Q: What does LDA (VWN) give for tetragonal TaRh<sub>2</sub>Ni (P4/mmm)?
A: The theoretical band gap is 0.00 eV.

Task: estimate the GGA-PBEsol result for trigonal CsAu<sub>3</sub>Te<sub>2</sub> (P-3m1).
Answer: C13 10.84 GPa, C33 11.38 GPa, C44 12.28 GPa, isotropic Poisson ratio (VRH) 0.305, aggregate compressional wave velocity V<sub>P</sub> 1.533 km s⁻¹ and speed of sound (shear waves, polycrystal) 0.811 km s⁻¹